## PbSi3Ge8 (space group P1)
DFT-PBEsol results
ΔH_f: 0.08 eV per atom

## titanium tin telluride Ti6SnTe2 (space group P-62m)
WC results
remark: doubtful: it includes the strain energy of another functional's geometry
ΔH_f: -0.39 eV per atom

## zirconium ruthenium selenide ZrRuSe (space group F-43m)
DFT-HSE06 results
ΔH_f: -0.88 eV per atom

## Au3Ag2 (space group C2/m)
DFT-r2SCAN results
ΔH_f: -0.06 eV per atom

## Mn2GaC MAX phase
PET-OMat-S (machine-learned potential) results
ΔH_f: -0.20 eV per atom

## potassium rubidium niobium oxide K2RbNbO4 (space group I-4)
MACE-MPA-0 (machine-learned potential) results
ΔH_f: -2.26 eV per atom

## Sr2AuP (space group R3m)
DFT-PBEsol results
ΔH_f: -0.81 eV per atom

## monoclinic Ga2S3
BEEF-vdW results
ΔH_f: -0.74 eV per atom
measured: formation enthalpy = -122.8 kcal/mol (298 K)

## HfZr2S6 (space group C2/m)
AM05 results
remark: doubtful: it includes the strain energy of another functional's geometry
ΔH_f: -1.43 eV per atom

## Cd2ZnSSe2 (space group Imm2)
DFT-PBEsol results
ΔH_f: -0.62 eV per atom

## barium tin sulfide Ba3SnS4 (space group Pmm2)
DFT-PBEsol results
ΔH_f: -1.72 eV per atom

## CdPdAu6 (space group I4/mmm)
PET-OMat-S (machine-learned potential) results
ΔH_f: -0.13 eV per atom

## GaAl3SbAs3 (space group P3m1)
DFT-HSE06 results
ΔH_f: -0.46 eV per atom

## KNaTe (space group P-62m)
DFT-PBEsol results
ΔH_f: -0.97 eV per atom

## InGaBAlP4 (space group Pm)
WC results
remark: doubtful: it includes the strain energy of another functional's geometry
ΔH_f: -0.19 eV per atom

## Ti5Pt3 (space group Cmmm)
DFT-r2SCAN results
ΔH_f: -0.77 eV per atom

## AuNiSn (space group P4/nmm)
DFT-PBEsol results
ΔH_f: -0.16 eV per atom

## TaPt intermetallic (space group P4/mmm)
DFT-PBEsol results
ΔH_f: -0.67 eV per atom

## LiBa2AgBi2 intermetallic (space group P-6m2)
PET-OMAD-S+D3(BJ) (machine-learned potential) results
ΔH_f: -0.77 eV per atom

## YAgSe2 (space group C2)
rSCAN results
remark: doubtful: it includes the strain energy of another functional's geometry
ΔH_f: -1.42 eV per atom

## Hg2SSe (space group I-42d)
r2SCAN+D3(BJ) results
ΔH_f: -0.25 eV per atom

## Sc2Ni2Ga (space group Immm)
vdW-DF2 results
ΔH_f: -0.59 eV per atom

## YNaSTe (space group R3m)
DFT-r2SCAN results
ΔH_f: -1.78 eV per atom

## LaYSc2Au4In4 (space group C2/m)
DFT-HSE06 results
ΔH_f: -0.73 eV per atom